DFT results

When ZrTi15N16 (Im-3m) is calculated with r²SCAN, the V/N is 9.7 A^3/atom.
We ran r²SCAN on HfNi$_3$Si$_2$ (No. 12) and found that its degree of elongation of the equilibrium particle shape is 1.03, its particle flatness (Wulff model) is 1.02, its dominant facet family's share of the equilibrium crystal shape (ECS) area is 34.1 %, its average surface energy of the equilibrium crystal shape is 2.13 J m-2, its formation energy E$_f$ of 5 nm NPs is -0.512 eV per atom and its degree of sphericity of the equilibrium crystal habit is 0.94.
When ZrFe$_4$Al(331) surface (No. 216) is calculated with r²SCAN, the specific surface energy is 2.26 J m-2.
When tetragonal V$_2$O(PO$_4$) is calculated with r²SCAN, the crystallographic density D$_x$ is 3.94 g/cm3, the signed distance to the hull of all other phases (positive above) is -2 meV atom⁻¹, the crystal binding energy relative to isolated atoms is 5.91 eV per atom and the density of states at the Fermi level is 0.13 per eV per atom.
We ran r2SCAN+rVV10 on LiGdCuTe$_4$ (No. 129) (remark: the magnetic order is undecided) and found that its largest site-resolved magnetic moment is 7.06 μB, its spontaneous magnetization is 0.00 T, its magnitude of the spin polarisation of the Fermi-level density of states is 0.00 % and its E(lowest non-FM order) − E(FM) is -4 meV per magnetic atom.
When Ag2CdSiS4 (Pmn21) is calculated with r2SCAN+rVV10, the V/N is 21.9 A^3/atom.
When Ca$_2$Ge$_7$O$_{16}$ (No. 117) is calculated with r²SCAN, the high-frequency dielectric constant ε$_∞$ (r2SCAN) is 3.30.
We ran r²SCAN on ordered In$_{0.5}$Al$_{0.5}$Sb (No. 115) and found that its V/N is 32.1 A^3/atom.
When La$_3$Sc$_5$O$_{12}$ (No. 230) is calculated with HSE, the E$_{form}$ is -3.62 eV per atom.
We ran r²SCAN on Be$_8$Al$_8$MoSi$_7$N$_{24}$ (No. 1) and found that its crystallographic density D$_x$ is 3.45 g/cm3, its signed distance to the hull of all other phases (positive above) is 89 meV atom⁻¹ and its crystal binding energy relative to isolated atoms is 5.77 eV per atom.
We ran r2SCAN+rVV10 on LaGeSe$_3$ (No. 14) and found that its V/N is 26.6 A^3/atom.
When Er$_5$Pt$_3$ (No. 193) is calculated with r²SCAN (remark: 4f moments left out), the magnetic moment per atom is 0.00 Bohr magnetons per atom.